- Bi3GaO6 (P21/c), (001) surface, 16.2 Å film: TASK theoretical lowest direct band-gap energy E_dir 2.991 eV